Within r2SCAN + harmonic transition-state theory, Br_i migration in tungsten monocarbide (P-6m2) (resting configuration: Br substituting for C, displaced C atom pushed off its site, maximum-diffusivity direction within the (001) plane, P_HBr = P_H2 = 1 bar, dilute solution assumed, no compound formed) (remark: not checked against measurements; the small cell strains the interstitial, raising its energy; the small cell strains the saddle, raising its energy; one saddle of the network is mostly a move of host atoms, with an assumed prefactor; a lower path may have been missed) is found to have a log10 of the permeability in atoms/(m s) (100 °C) of -224.3, a log10 of the permeability in atoms/(m s) (400 °C) of -116.9 and a log10 of the permeability in atoms/(m s) (800 °C) of -67.0.